Computed values

Ca₆Sn₂NF (I4/mmm, no. 139), As on the Sn site (As_Sn), substitution level 1/6 by r²SCAN → substitution energy 0.0 eV
Li2CuRhO4 (P2/m), Al substituting for Cu, 1 in 4 by r²SCAN → substitution energy -6.4 eV
A15 Mo₃Ge (Pm3̄n, no. 223), Ta on the Mo site (Ta_Mo), substitution level 1/24 by r²SCAN → substitution energy -0.4 eV
HfCuSn (I4/mmm, no. 139), Pb on the Sn site (Pb_Sn), substitution level 1/10 by HSE06 → substitution energy 0.8 eV
Hf₃FePt₁₂ (P4/mmm, no. 123), Ta on the Hf site (Ta_Hf) (site 1 of 2), substitution level 1/6 by MACE-MPA-0 (machine-learned potential) → substitution energy 1.9 eV
MgCu₂SiS₂Se₂ (C2, no. 5), N on the S site (N_S), substitution level 1/8 by r2SCAN+D3(BJ) → substitution energy 1.6 eV
NaCl-type tin selenide, Nb on the Sn site (Nb_Sn), substitution level 1/16 by r²SCAN → substitution energy 0.7 eV
Sc₆TeO₁₂ (R3̄, no. 148), Pb on the Sc site (Pb_Sc), substitution level 1/12 by MACE-MPA-0 (machine-learned potential) → substitution energy 7.2 eV